We ran r2SCAN on Y2Mo3O12 (Pba2, orthorhombic) and found that its average on-site harmonic force constant for yttrium is 206 N/m, its average on-site harmonic force constant for molybdenum is 991 N/m and its average on-site harmonic force constant for oxygen is 261 N/m.
We ran r2SCAN on YF3 (P-3c1, trigonal) and found that its average on-site harmonic force constant for yttrium is 219 N/m and its average on-site harmonic force constant for fluorine is 117 N/m.
We ran r2SCAN on TaB2 (I4_1/amd, tetragonal) and found that its average on-site harmonic force constant for tantalum is 266 N/m and its average on-site harmonic force constant for boron is 241 N/m.
When YFe4Al8 (I4/mmm, tetragonal) is calculated with r2SCAN, the average on-site harmonic force constant for yttrium is 139 N/m, the average on-site harmonic force constant for iron is 166 N/m and the average on-site harmonic force constant for aluminum is 129 N/m.
We ran r2SCAN on CuGaSe2 (P3m1, trigonal) and found that its average on-site harmonic force constant for copper is 73 N/m, its average on-site harmonic force constant for gallium is 126 N/m and its average on-site harmonic force constant for selenium is 130 N/m.
When Ga5O7(OH) (P6_3mc, hexagonal) is calculated with r2SCAN, the average on-site harmonic force constant for gallium is 301 N/m, the average on-site harmonic force constant for oxygen is 271 N/m and the average on-site harmonic force constant for hydrogen is 255 N/m.
We ran r2SCAN on Y6Al2SiS14 (P3, trigonal) and found that its average on-site harmonic force constant for yttrium is 120 N/m, its average on-site harmonic force constant for aluminum is 174 N/m, its average on-site harmonic force constant for silicon is 313 N/m and its average on-site harmonic force constant for sulfur is 134 N/m.
We ran r2SCAN on Cr2ZrS4 (C2/m, monoclinic) and found that its average on-site harmonic force constant for chromium is 144 N/m, its average on-site harmonic force constant for zirconium is 143 N/m and its average on-site harmonic force constant for sulfur is 126 N/m.